Calculated properties

copper(I) bromide (110) [F-43m] deposited on gold(III) oxide (110) [Fdd2] by r²SCAN+rVV10 → shortest interfacial contact distance 1.78 Å